With rev-vdW-DF2, we obtain for Rh(211) with adsorbed CH$_2$C(O)CHCHCHC a d$_{min}$(C–Rh), adsorbate C to surface Rh of 2.09 Å, a d$_{min}$(O–Rh), adsorbate O to surface Rh of 2.03 Å, a longest intra-adsorbate C-C bond length of 1.49 Å and an intramolecular C–O bond length of the adsorbed species of 1.32 Å.